DFT results

r²SCAN predicts that a F–C defect pair (FS–CS) in molybdenite (MoS2) in P63/mmc (2H phase, experimental lattice parameters, -1 charge state, Cs symmetry) has a mean distance from C to 3 Mo neighbours (for the defect's C) of 1.972 Å, a mean distance from F to 2 Mo neighbours (for the defect's F) of 2.226 Å and a net spin moment of 0 μB.

RPBE//rev-vdW-DF2 gives adsorbed SiH3SiH2SiH2 on a CoSi(100) surface terminated by cobalt and silicon and already carrying 2.6 acetylacetonate ligands per square nanometer (1.56 nm² cell, acac: acetylacetonate) (remark: the same calculation in rev-vdW-DF2 missed its lab check on clean surfaces) a formation energy (against SiH4(g) and H2(g)) of 0.33 eV.